DFT results

[GGA-PBE] cubic SbTi3: density of states within about 0.2 eV of the Fermi level = 1.706 states/eV per atom
[GGA-PBE] Ge2Sc2Se5, 2D sheet, +2% biaxial strain in its plane: ionization energy = 5.9 eV
[rev-vdW-DF2] BiGe2Sb3Se8 [#8]: mean distance from the Se site to its first shell of neighbours = 2.882 Å
[SevenNet-0 (machine-learned potential)] CuO4Sn2Zn [#99] (remark: doubtful: it includes the strain energy of another functional's geometry): formation energy = -1.0 eV/atom
[GGA-PBEsol] ordered Al1.5Ga0.5O3 [#146], -1% biaxial strain in the (0001) plane (remark: doubtful): hole mass (harmonic mean over directions) = 1.701 m_e
[r2SCAN+rVV10] Mg4N4V [#215], +1.2% biaxial strain in the (001) plane: net magnetic moment = 0.1 μB/atom
[GGA-PBE] C [#227], +0.5% biaxial strain in the (111) plane (remark: without LO-TO splitting): highest zone-center phonon frequency = 1293 cm-1; vs measured: unstrained C (diamond, Fd-3m): highest zone-centre phonon 1332 cm⁻¹ (single crystal, T2g, Raman)
[GGA-PBEsol] CdMgSe4Zn2 [#6]: hole mass (harmonic mean over directions) = 0.294 m_e
[DFT-LDA] NaCl-type SbTm: net magnetic moment = 0.8 μB/atom
[CHGNet 0.3.0 (machine-learned potential)] t-LaNbO4, +3% shear strain between [110] and [001]: energy relative to the unstrained cell = 0.175 meV/atom, shear stress = 0.378 GPa
[revTPSS] ordered SnSe0.2Te0.8 [#139] (remark: doubtful: it includes the strain energy of another functional's geometry): formation energy = -0.3 eV/atom
[r²SCAN] Co2Fe3Pt [#123]: net magnetic moment = 2.1 μB/atom